We ran HSE06 on La24ScTi7O48 (Cm) and found that its theoretical energy band gap is 1.3 eV. When CaNiO3 (P6322) is calculated with r2SCAN+U, the theoretical energy band gap is 2.0 eV. We ran r2SCAN on DyZnSn (P63/mmc) (remark: 4f levels left out) and found that its theoretical energy band gap is 0.0 eV. When RbSnIO6 (P6322) (start: r²SCAN) is calculated with GW (G₀W₀@r2SCAN), the theoretical energy band gap is 5.2 eV. We ran r2SCAN on NaTlBaO3 (Cmcm) and found that its theoretical energy band gap is 1.1 eV. We ran r2SCANh on Ba8MgZn15O24 (Fmm2) and found that its theoretical energy band gap is 3.0 eV. When ordered Ba1.5Ca0.5Ge (Ibam) is calculated with r2SCAN+rVV10, the theoretical energy band gap is 0.1 eV. Experiment gives Se0.5Te0.5 (alloy, P3121) an optical gap of 0.75 eV (approximate, nominal composition, optical absorption). We ran HSE06 with spin-orbit coupling on TeSe (P3121) and found that its theoretical energy band gap is 0.9 eV. When ordered Mg0.75Zn0.25Se (P-43m) is calculated with HSE06, the theoretical energy band gap is 3.2 eV. We ran HSE06 on PdPt31S32 (Immm) and found that its theoretical energy band gap is 1.5 eV. We ran HSE06 on Sr2(CN2)F2 (P-3m1) and found that its theoretical energy band gap is 5.0 eV. We ran HSE06 on HoTaO4 (P2/c) (remark: 4f levels left out) and found that its theoretical energy band gap is 5.7 eV. When Bi12NiTa3O28 (P1) is calculated with HSE06, the theoretical energy band gap is 0.9 eV. When Sn11RuO24 (Pmmm) is calculated with HSE06, the theoretical energy band gap is 2.4 eV. We ran HSE06 on LuCl3 (lutetium trichloride) (P63/mmc) and found that its theoretical energy band gap is 4.8 eV. We ran HSEsol on SrCu2GeSe4 (Ama2) and found that its theoretical energy band gap is 1.8 eV. When BiSc3S6 (P21/m) (start: r²SCAN) is calculated with GW (G₀W₀@r2SCAN), the theoretical energy band gap is 2.8 eV. When Ti2NiB2 (P4/mbm) is calculated with r2SCAN, the theoretical energy band gap is 0.0 eV. We ran G0W0 with spin-orbit coupling on Ge8Se7S (P-1) and found that its theoretical energy band gap is 1.6 eV. When double perovskite Sr2AlTaO6 (Fm-3m) is calculated with HSE06, the theoretical energy band gap is 5.3 eV. We ran HSEsol on Y2Ti3O9 (Pnma) and found that its theoretical energy band gap is 4.3 eV. We ran HSE06 on BaSn2P2 (R-3m) and found that its theoretical energy band gap is 0.2 eV. When ZrTaN (P4/nmm) is calculated with PBEsol, the theoretical energy band gap is 0.0 eV. When Sc3SbSe2 (C2/c) is calculated with r2SCAN+rVV10, the theoretical energy band gap is 0.0 eV.